DFT results

CH3OH* + Cl* -> CH3O* + HCl* on Ru (0001)
functional: RPBE//rev-vdW-DF2
remark: only an estimate, as no saddle converged
reaction barrier referenced to the separately adsorbed reactants: 1.52 eV